- CaPd4Bi2 in P42/mnm: LDA DOS within ~0.4 eV of E$_F$ 0.545 states/eV per atom
- Ti$_5$In$_2$ in C2/m, point defect Ga$_{In}$, substituted fraction x = 1/8: LDA DOS within ~0.4 eV of E$_F$ 1.174 states/eV per atom
- AgAl7 in Fm-3m, Cd substituting for Ag, 1 in 4: r2SCAN (remark: doubtful) DOS within ~0.4 eV of E$_F$ 0.316 states/eV per atom
- Ni$_2$Al$_9$ in P2$_1$/c, point defect V$_{Ni}^{0}$, 44-atom supercell: HSE06 DOS within ~0.4 eV of E$_F$ 0.279 states/eV per atom
- In3PSb2 in P-3m1, neutral Sb-on-P antisite, 24-atom cell: HSE06 DOS within ~0.4 eV of E$_F$ 0.418 states/eV per atom
- Mg$_3$Pd$_{12}$Al in P4/mmm, point defect Mg$_{Pd}^{0}$ (site 5 of 5), 32-atom supercell: PBEsol DOS within ~0.4 eV of E$_F$ 0.719 states/eV per atom
- D022 niobium trialuminide in I4/mmm, point defect Sb$_{Al}$ (site 1 of 2), substituted fraction x = 1/27: LDA DOS within ~0.4 eV of E$_F$ 0.263 states/eV per atom
- Ca$_2$IrSi in R3m, point defect V$_{Ca}^{0}$ (site 2 of 2), 28-atom supercell: HISS DOS within ~0.4 eV of E$_F$ 0.578 states/eV per atom